ZnRh2Ba2 (R-3m), (0001) plane strained biaxially by -2.4%; PBEsol (remark: doubtful: the cells may differ in a second way, such as a distortion that only some of them made, so their differences needn't come from the stated change); density of states within about 0.2 eV of the Fermi level 0.811 states/eV per atom; mean in-plane stress, positive in tension -1.150 GPa